r2SCAN predicts that LaSe2F (P-1) has an electron mass (at 2° from b) of 0.20 m_e, an electron mass (at 15° from the normal to the ab plane) of 2.0 m_e and an electron mass (at 24° from the normal to the bc plane) of 7.4 m_e.
r2SCAN predicts that RbNb(AsO4)2 (C2/m) has an electron mass (along b) of 0.67 m_e, an electron mass (along a) of 1.0 m_e and an electron mass (normal to the ab plane) of 49 m_e.